Simulation summary

At the GGA-PBEsol level, Ag2 Ca1 Ge1 Si1 in I4mm shows a lowest ω_opt(Γ) (< 0 if imaginary) of 85.62 1/cm. According to HSE06 hybrid DFT, Sb substituting for Si (next to 3 Co, 5 Hf and 1 Si) in Hf3CoSi3 in C2/m (8.33% Sb) (remark: doubtful: the average over energy may be far from the value at the Fermi level itself, and can even change the other way) has a density of states within about 0.4 eV of the Fermi energy of 0.369 states/eV per atom. According to r2SCAN meta-GGA, Ba1 F5 Ga1 in C2/c has an enthalpy of formation of -3.46 eV/atom. According to HSE06 hybrid DFT, Cu on the W site in scheelite strontium tungsten oxide in I41/a (1 of 8 replaced) has an energy of substitution of 13.01 eV. According to r2SCAN meta-GGA, the (1 1 0) surface plane of Al1 Ir1 Ru1 Ti1 in F-43m (12.8 Å slab) has a surface energy per unit area of 2.84 J/m^2. At the HSE06 hybrid DFT level, a (010)-oriented film of I5 In1 Tl4 (thickness t ≈ 10 Å) shows a theoretical band gap of 2.51 eV. At the HSE06 hybrid DFT level, the (100) surface of In2AlAs3 in C2 (18.9 Å film) shows a theoretical lowest direct band-gap energy E_dir of 1.454 eV. At the GGA-PBEsol level, Ir1 Ru3 W4 in Fmm2 shows an enthalpy of formation of -0.03 eV/atom.